With SevenNet-0+D3(BJ) (machine-learned potential), we obtain for CuCdI3 (C2/m) an enthalpy of formation of -0.65 eV/atom. With rVV10, we obtain for W2MoS5Te (P3m1, trigonal) an enthalpy of formation of -0.72 eV/atom. Calculations on Hf4RhAu (P4/mmm, tetragonal) with LDA yield an enthalpy of formation of -0.55 eV/atom. Calculations on D019 Ti3In (P6_3/mmc, hexagonal) with OFR2 yield an enthalpy of formation of -0.17 eV/atom. With GAM, we obtain for LiIrS2 (P-3m1, trigonal) an enthalpy of formation of -0.48 eV/atom. With AM05, we obtain for HfRu4Zn2Ge (P4/mmm, tetragonal) an enthalpy of formation of -0.29 eV/atom. With PBEsol, we obtain for HfSeH2 (R3m, rhombohedral) an enthalpy of formation of -0.85 eV/atom. With r²SCAN, we obtain for ZnInGa3 (Cm, monoclinic) an enthalpy of formation of 0.05 eV/atom.